First-principles data

* GaAl4N2As3 in R3m, #160: PET-OMAD-S (machine-learned potential) Hill-averaged shear modulus G_H 31.69 GPa, aggregate Young's modulus Y (VRH) 84.86 GPa, elastic stiffness constant C11 116.7 GPa, elastic stiffness constant C12 72.71 GPa, elastic stiffness constant C13 55.53 GPa, elastic stiffness constant C33 201.5 GPa
* AgCd2AlS4 (silver cadmium aluminum sulfide) in I-42m, #121: r²SCAN Hill-averaged shear modulus G_H 18.76 GPa, aggregate Young's modulus Y (VRH) 51.32 GPa, elastic stiffness constant C11 81.87 GPa, elastic stiffness constant C12 57.71 GPa, elastic stiffness constant C13 57.58 GPa, elastic stiffness constant C33 75.53 GPa
* CsBiSTe in R3m, #160: PET-OMat-S (machine-learned potential) Hill-averaged shear modulus G_H 14.61 GPa, aggregate Young's modulus Y (VRH) 37.25 GPa, elastic stiffness constant C11 47.83 GPa, elastic stiffness constant C12 14.37 GPa, elastic stiffness constant C13 18.71 GPa, elastic stiffness constant C33 48.92 GPa
* MgAlGaSnAs4 in I-4: HSE Hill-averaged shear modulus G_H 33.84 GPa, aggregate Young's modulus Y (VRH) 86.32 GPa, E_mix (ref. MgGa2SnAs4 and MgAl2SnAs4, both I-42m) 1.064 meV/atom, Voigt-Reuss-Hill Poisson ratio ν_VRH 0.275, polycrystalline longitudinal elastic wave velocity v_l 4.938 km/s, aggregate shear-wave velocity V_S 2.750 km/s
* K2ScSbTe4 in P2/m, #10: GGA-PBEsol Hill-averaged shear modulus G_H 18.14 GPa, aggregate Young's modulus Y (VRH) 45.49 GPa, Voigt-Reuss-Hill Poisson ratio ν_VRH 0.254, polycrystalline longitudinal elastic wave velocity v_l 3.411 km/s, aggregate shear-wave velocity V_S 1.958 km/s, Debye characteristic temperature from elastic data 201.6 K
* Mn3Co2 in C2/c: MEAM (force field) Hill-averaged shear modulus G_H 48.88 GPa, aggregate Young's modulus Y (VRH) 133.6 GPa, Voigt-Reuss-Hill Poisson ratio ν_VRH 0.366, polycrystalline longitudinal elastic wave velocity v_l 5.351 km/s, aggregate shear-wave velocity V_S 2.458 km/s, Debye characteristic temperature from elastic data 364.2 K
* Hf2CrSi2 in P4/mbm: SevenNet-0 (machine-learned potential) (remark: doubtful: the cell is unstable against strain in DFT) Hill-averaged shear modulus G_H 55.47 GPa, aggregate Young's modulus Y (VRH) 148.9 GPa, elastic stiffness constant C11 210.9 GPa, elastic stiffness constant C12 122.9 GPa, elastic stiffness constant C13 133.5 GPa, elastic stiffness constant C33 213.5 GPa
* Pd2Au8Ag intermetallic in C2/m, #12: PET-MAD-S 1.6 (machine-learned potential) Hill-averaged shear modulus G_H 26.82 GPa, aggregate Young's modulus Y (VRH) 74.88 GPa, Voigt-Reuss-Hill Poisson ratio ν_VRH 0.396, polycrystalline longitudinal elastic wave velocity v_l 3.064 km/s, aggregate shear-wave velocity V_S 1.271 km/s, Debye characteristic temperature from elastic data 165.7 K